DFT (LDA) run on ZrTiVN3 [P3m1], neutral Zr-on-V antisite, 24-atom cell finished: electronic DOS in a window of about ±0.4 eV centered on the Fermi energy = 0.466 states/eV per atom, total spin magnetic moment of the cell = 0.002 μB, highest spin magnetic moment among all atomic sites = 0.001 μB